DFT results

1. monoclinic MgTi2O2(PO4)2 in P21/c, Er replacing Mg (ErMg): r²SCAN with HSE06 band edges (remark: further charges may be stable) number of unpaired electrons outside 4f shells in charge state +1 0.00, number of unpaired electrons outside 4f shells in charge state 0 1
2. Ga2Cu2TeS3 in C2, #5, Tm dopant on a Cu site: r²SCAN with HSE06 band edges (remark: further charges may be stable) number of unpaired electrons outside 4f shells in charge state +2 0.00, number of unpaired electrons outside 4f shells in charge state +1 1, number of unpaired electrons outside 4f shells in charge state 0 0.00
3. rhombohedral KDyS2 in R-3m, Mg replacing Dy (MgDy): r²SCAN+rVV10 with HSE06 band edges number of unpaired electrons outside 4f shells in charge state +1 0.00, number of unpaired electrons outside 4f shells in charge state 0 1, number of unpaired electrons outside 4f shells in charge state -1 0.00
4. trigonal TmAcWO6 in P312, Gd replacing Ac (GdAc): r²SCAN with HSE06 band edges (remark: further charges may be stable) number of unpaired electrons outside 4f shells in charge state +2 0.00, number of unpaired electrons outside 4f shells in charge state +1 1, number of unpaired electrons outside 4f shells in charge state 0 0.00
5. Mg3ZnTe4 in P-43m, Ho on Zn's site: r²SCAN+rVV10 with HSE06 band edges number of unpaired electrons outside 4f shells in charge state +1 0.00, number of unpaired electrons outside 4f shells in charge state 0 1
6. zircon-type ZrSiO4, Gd replacing Zr (GdZr): r²SCAN with HSE06 band edges (remark: further charges may be stable) number of unpaired electrons outside 4f shells in charge state 0 1, number of unpaired electrons outside 4f shells in charge state -1 0.00
7. cuspidine-type Pr4Ga2O9, native Pr interstitial (Pr(i)): r²SCAN with HSE06 band edges number of unpaired electrons outside 4f shells in charge state +3 0.00, number of unpaired electrons outside 4f shells in charge state +2 1, number of unpaired electrons outside 4f shells in charge state +1 0.00
8. Ca2Al2Sn2O9 in Pbcn, Sm on Ca's site: r²SCAN with HSE06 band edges (remark: further charges may be stable) number of unpaired electrons outside 4f shells in charge state +1 0.00, number of unpaired electrons outside 4f shells in charge state 0 1
9. orthorhombic CsErCdTe3 in Cmcm, Er-on-Cd antisite defect (ErCd): r²SCAN+rVV10 with HSE06 band edges (remark: further charges may be stable) number of unpaired electrons outside 4f shells in charge state +1 0.00, number of unpaired electrons outside 4f shells in charge state 0 1
10. rhombohedral Ba2NdSbO6 in R-3, missing Nd atom (VNd): r²SCAN with HSE06 band edges (remark: further charges may be stable) number of unpaired electrons outside 4f shells in charge state +3 0.00, number of unpaired electrons outside 4f shells in charge state +2 1, number of unpaired electrons outside 4f shells in charge state +1 2, number of unpaired electrons outside 4f shells in charge state -3 0.00
11. Ba3Hf2O7 in I4/mmm, Dy on Ba's site, site 4e at 0 0 0.19: r²SCAN with HSE06 band edges (remark: further charges may be stable) number of unpaired electrons outside 4f shells in charge state +1 0.00, number of unpaired electrons outside 4f shells in charge state 0 1
12. cubic dysprosium oxide, Mg replacing Dy (MgDy), on the 8a site, fractional coordinates 0, 0, 0: r²SCAN with HSE06 band edges (remark: further charges may be stable) number of unpaired electrons outside 4f shells in charge state +1 0.00, number of unpaired electrons outside 4f shells in charge state 0 1, number of unpaired electrons outside 4f shells in charge state -1 0.00
13. Cs3Tb2DyS6 in C2/m, Dy vacancy: r²SCAN+rVV10 with HSE06 band edges (remark: further charges may be stable) number of unpaired electrons outside 4f shells in charge state +3 0.00, number of unpaired electrons outside 4f shells in charge state +1 0.00, number of unpaired electrons outside 4f shells in charge state -2 1, number of unpaired electrons outside 4f shells in charge state -3 0.00
14. trigonal cesium hexafluorozirconate in P-3m1, Er replacing Zr (ErZr): r²SCAN with HSE06 band edges (remark: further charges may be stable) number of unpaired electrons outside 4f shells in charge state 0 1, number of unpaired electrons outside 4f shells in charge state -1 0.00
15. MgZn2(AsO4)2 in P21/c, Dy on Zn's site: r²SCAN with HSE06 band edges number of unpaired electrons outside 4f shells in charge state +1 0.00, number of unpaired electrons outside 4f shells in charge state 0 1, number of unpaired electrons outside 4f shells in charge state -1 0.00
16. tetragonal O3PbTi, Tb substitutional on Pb: r²SCAN with HSE06 band edges (remark: further charges may be stable) number of unpaired electrons outside 4f shells in charge state +1 0.00, number of unpaired electrons outside 4f shells in charge state 0 1
17. wurtzite AlN in P63mc, Gd on Al's site: r²SCAN with HSE06 band edges number of unpaired electrons outside 4f shells in charge state +1 1, number of unpaired electrons outside 4f shells in charge state 0 0.00
18. double perovskite Ba2MgMoO6, Dy replacing Ba (DyBa): r²SCAN with HSE06 band edges (remark: further charges may be stable) number of unpaired electrons outside 4f shells in charge state +1 0.00, number of unpaired electrons outside 4f shells in charge state 0 1
19. BaZr4(PO4)6 in R-3, Tm on Ba's site: r²SCAN with HSE06 band edges number of unpaired electrons outside 4f shells in charge state +1 0.00, number of unpaired electrons outside 4f shells in charge state 0 1, number of unpaired electrons outside 4f shells in charge state -1 0.00
20. rhombohedral Al3O3N in R-3m, Gd replacing Al (GdAl), crystallographic site 6c, frac. coords. [0, 0, 0.37]: r²SCAN with HSE06 band edges number of unpaired electrons outside 4f shells in charge state +1 1, number of unpaired electrons outside 4f shells in charge state 0 0.00
21. CdBeSe2 in Pna21, Er on Cd's site: r²SCAN with HSE06 band edges (remark: further charges may be stable) number of unpaired electrons outside 4f shells in charge state +1 0.00, number of unpaired electrons outside 4f shells in charge state 0 1
22. tetragonal Mg2TiO4 in P4_122, tetragonal, Sm substitutional on Mg, 4c site (0.25, 0.25, 0.38): r²SCAN with HSE06 band edges (remark: further charges may be stable) number of unpaired electrons outside 4f shells in charge state +1 0.00, number of unpaired electrons outside 4f shells in charge state 0 1
23. orthorhombic zirconia in Pca21, Er replacing Zr (ErZr): r²SCAN with HSE06 band edges number of unpaired electrons outside 4f shells in charge state +1 0.00, number of unpaired electrons outside 4f shells in charge state 0 1, number of unpaired electrons outside 4f shells in charge state -1 0.00
24. tetragonal KNaSmTaO5 in P4/nmm, Er replacing Na (ErNa): r²SCAN with HSE06 band edges (remark: further charges may be stable) number of unpaired electrons outside 4f shells in charge state +2 0.00, number of unpaired electrons outside 4f shells in charge state +1 1, number of unpaired electrons outside 4f shells in charge state 0 0.00